First-principles data

Compound	Symmetry	System	Theory	Remark	Result	lab value
MnNiSn	No. 216	-	DFT-PBEsol	-	a-axis length 5.784 Å	-
AlCoNiRu(100) surface	No. 119	7.2 Å film	hybrid DFT (HSE06)	-	magnetic moment per atom 0.91 μ_B/atom	-
monoclinic HfO$_2$(110) surface	No. 14	10.8 Å film	DFT (r2SCAN)	-	electron affinity (EA) 1.71 eV	HfO2 (phase not stated): electron affinity = 2.7 eV
BiKSeTe(11$\bar{2}$0) surface	No. 160	10.9 Å film	hybrid DFT (HSE06)	-	computed minimum vertical band gap 1.775 eV	-
As$_2$In$_5$N$_2$Sb	No. 8	-	DFT-PBEsol	-	bulk modulus B 70 GPa	-
SrLaGaO4	I4mm	-	DFT-PBEsol	-	average volume per atom 13.1 Å³/atom	-
TaV$_2$	No. 194	-	hybrid DFT (HSE06)	-	density of states within about 0.4 eV of the Fermi energy 0.687 states/eV per atom	-
Hf4ZnInC2	P-6m2	-	DFT (r2SCAN)	-	a-axis length 3.287 Å; c-axis length 14.49 Å	-
GeIn$_2$O$_7$Si	No. 8	tin at the indium position, 1 in 6	SCAN+rVV10	doubtful: it includes the strain energy of another functional's geometry	substitution energy 1.71 eV	-
Al$_3$As$_5$Ga$_4$P$_2$	No. 8	neutral arsenic vacancy defect (site 5 of 5), 42-atom cell, from the pure elements	r²SCAN+D3(BJ)-ATM	-	defect formation enthalpy ΔH$_f$ 4.37 eV	-
Nb$_2$S$_8$TaW	No. 44	neutral tantalum-on-niobium antisite, 24-atom cell	r²SCAN+D3(BJ)-ATM	doubtful: the cells may differ in a second way, such as a distortion that only some of them made, so their differences needn't come from the stated change	density of states within about 0.4 eV of the Fermi energy 0.493 states/eV per atom	-
TiRuSi	Pnma	neutral Ti-on-Si antisite, 24-atom cell, from the pure elements	DFT (r2SCAN)	-	defect formation enthalpy ΔH$_f$ 2.18 eV	-
Ag2TeS	Cmc21	(100) surface, 8.9 Å film	HSE12s	-	computed minimum vertical band gap 1.615 eV	-
CoFeTa$_4$(100) surface	No. 97	6.0 Å film	hybrid DFT (HSE06)	-	computed energy gap 0.00 eV	-
BCuSc	No. 63	-	DFT-PBEsol	-	density of states within about 0.2 eV of the Fermi energy 0.361 states/eV per atom; Hill shear modulus 93.59 GPa; Young's modulus (Voigt–Reuss–Hill average) 230.9 GPa; Hill-averaged Poisson ratio 0.234; aggregate compressional wave velocity V$_P$ 7.056 km s⁻¹; polycrystalline shear wave velocity 4.159 km s⁻¹	-
HfPtAl	P-62c	neutral Pt vacancy (10-fold site), 36-atom cell	DFT-PBEsol	-	density of states within about 0.4 eV of the Fermi energy 0.445 states/eV per atom	-